Calculated properties

PBEsol on r2SCAN+rVV10 geometries predicts that a shorted capacitor of wurtzite Al0.67Sc0.33N (0001) between Ti-ended TiN(111) electrodes (8 cation planes thick, ordered alloy with zigzag chains of the rarer cation, rock-salt TiN strained to fit the film, single domain, with 1/3 O added for each outermost cation at its top interface, at the bottom electrode) (remark: the same calculation in r2SCAN+rVV10 missed its lab check; the electrode is strained by up to 5.6%; an interface reacted; sensitive to spin; carriers spilled into the film in r2SCAN+rVV10, so barriers and fields reflect a pinned band edge, not the interface; includes any change in the interface's bonding) has a change in electron barrier height on polarisation reversal (pointing away from the electrode minus towards it) of -1.07 eV.

optB86b-vdW on r2SCAN geometries gives dissolved Si in V2N (P-31m) (rich limits set by the pure elements or spontaneous vacancies, ignoring other compounds) (remark: not checked against measurements) an activation energy for interstitial diffusion at equilibrium under V-rich conditions, referenced to the most stable site of 3.54 eV and an activation energy for interstitial diffusion at equilibrium under N-rich conditions, referenced to the most stable site of 5.02 eV.

DFT-HSE06 predicts that a substitutional Ni impurity at the Ga site (NiGa) in CuAu-I Ga₀.₅Al₀.₅As (ordered phase of the alloy) (remark: less sure for a partly filled d or f shell; this method missed its lab check) has an acceptor ionization energy (0/-) of 0.34 eV and an Ec − ε(0/-) of 1.50 eV.

PBEsol on HSE06 geometries predicts that the As–Sc complex (AsSi–ScSi) in 4H-carborundum (4H polytype, charge +1, spin 1/2, on the hexagonal site of Si and the quasi-cubic site of Si, about Cs symmetry, nucleus: C with 4 Si at 1.90 to 1.94 Å and 1 Sc at 2.89 Å, 3.18 Å from the atom with the most spin) has an isotropic ¹³C hyperfine coupling constant of 2.00 MHz, a dipolar ¹³C hyperfine coupling constant T (A∥ = a_iso + 2T) of 3.69 MHz and a Voronoi spin population of the atom of 0.033 electrons.

rev-vdW-DF2 predicts that the reaction Ru(tmm)(CO)3* → Ru(CH2C(CH)CH2)(CO)3* + H* on Ru(10-15) precovered with 11.8 H per nm² (1.69 nm² cell, tmm: trimethylenemethane) (remark: this method missed its lab check on clean surfaces' barriers) has an ETS − E(gas-phase reactant) of -2.41 eV and a difference in gas-referenced transition-state energy between the covered and clean surfaces (covered − clean) of 1.66 eV.

r2SCAN on HSE06 geometries gives C on O's site next to C on O's site in α-Al2O3 (R-3c) (charge -1, spin 1/2, about C1 symmetry, nucleus: C with 1 C at 1.59 Å and 4 Al at 1.92 to 2.13 Å, part of the defect, 1.59 Å from the atom with the most spin) (remark: in a test radical the isotropic part was over 25% off the all-electron value) an isotropic ¹³C hyperfine coupling constant of 13.7 MHz and a dipolar ¹³C hyperfine coupling constant T (A∥ = a_iso + 2T) of 18.8 MHz.

r2SCAN+rVV10 gives the etch step H(g) → H (on the site's neighbour Si), with none of the surface's bonds parted (the first reaction of H• near the Ge-Si back bond of (*Ge)(*Si)GeH2; once the site has reacted with 1 H2) on Si0.5Ge0.5(100)-(2×1), with one H on each dimer atom (near the site: one Si that starts bonded to Si at 2.35, Si at 2.37, Si at 2.38 and Ge at 2.39 Å, 1.22 nm² cell) (remark: its k-points omit Γ, so the gap may be too wide; one random arrangement of the alloy) a calculated electronic gap of the starting thin slab model, counting surface states of 1.76 eV and a calculated post-reaction thin-slab bandgap (products adsorbed, surface states included) of 0.51 eV.

HSE06 on r2SCAN geometries gives Zn₂SnO₄ (P₄₁₂₂) with 12.5% Ce substitution for Zn (3.1×10²¹ cm⁻³) (periodic neutral impurity centers, 4 O in the first coordination shell, pristine r2SCAN lattice vectors, non-SOC calculation) (remark: not checked against measurements) a relative band velocity at EF (doped/undoped, with the dopant-array band-folding correction) of 1.06, an unfolded spectral weight at the Fermi level of 87 %, a Ce contribution to the band at the Fermi level of 2.5 % and a site-projected band weight at the Fermi surface (replaced atom, before doping) of 3.3 %.